DFT results

[r²SCAN+rVV10 with HSE06 band edges] sodium bromide (100)/KDyS2(0001) heterostructure, lattice match 2 (remark: 4f levels left out): VBO (NaBr relative to KDyS2) = -2.43 eV, CBO (NaBr relative to KDyS2) = -0.256 eV
[dielectric-dependent PBE0] interface between Al0.6Ta0.4O1.9 and gallium nitride (remark: a learned potential made the glass): computed band-gap energy of the gate insulator = 6.49 eV
[DFT (r2SCAN)] hafnium oxide with an Y3Au metal gate (remark: a learned potential made the glass): separated-electrode WF = 2.99 eV
[r²SCAN+rVV10] zirconium trialuminide (001)/strontium titanate (100) interface: shortest interatomic distance across the interface = 1.93 angstrom, dipole potential step across the interface = 0.174 eV
[r²SCAN+rVV10] rhodium(110)/magnesium oxide (100) interface, lattice match 2: shortest interatomic distance across the interface = 2.36 angstrom, dipole potential step across the interface = 1.55 eV
[r²SCAN+rVV10 with HSE06 band edges] barium fluoride (111)/BaAgSb(0001) heterostructure: VBO (BaF2 relative to BaAgSb) = -8.06 eV, CBO (BaF2 relative to BaAgSb) = 0.417 eV
[r²SCAN+rVV10 with HSE06 band edges] indium fluoride (01-12) with a NbRu(111) overlayer, lattice match 2 (remark: this method failed a lab check: a barrier's change between two metals on one substrate): Schottky barrier to the conduction band = 0.273 eV, Schottky barrier to the valence band = 6.16 eV
[HSE06+SOC] gallium arsenide/aluminum arsenide interface, pseudomorphic on AlAs0.875Sb0.125(001): CBO (AlAs relative to GaAs) = 0.184 eV, VBO (GaAs relative to AlAs) = 0.602 eV, computed band gap of GaAs = 1.11 eV, computed band gap of AlAs = 1.90 eV; vs measured: the interface of GaAs with AlAs: conduction band offset = 0.29 eV (AlAs's edge is the higher, 300 K), valence band offset = 0.5 eV (GaAs's edge is the higher)